Calculated properties

compound	case	functional	remark	defect-induced initial-state As 3d core-level shift for one atom 0.0 Å from the defect center [eV]	defect-induced initial-state Ga 2p core-level shift for one atom 2.5 Å from the defect center [eV]	defect-induced initial-state As 3d core-level shift for one atom 2.5 Å from the defect center [eV]	defect-induced initial-state In 3d core-level shift for one atom 2.6 Å from the defect center [eV]	defect-induced initial-state O 1s core-level shift for one atom 3.3 Å from the defect center [eV]	defect-induced initial-state O 1s core-level shift for one atom 3.4 Å from the defect center [eV]
Al2O3 on the As-terminated In0.5Ga0.5As(001) surface	As dangling bond (backed by one As, one Ga and one In) (charge -1; 1.0 Å into the In0.5Ga0.5As from the interface; nearest its centre are As at 0.0 Å, Ga at 2.5 Å and As at 2.5 Å) in a stack	PBEsol on HSE06 geometries	atoms' shifts narrowly missed their lab check; one small model of the interface; the alloy is an ordered stand-in	-0.84	-0.40	-0.37	-0.36	-0.27	-0.05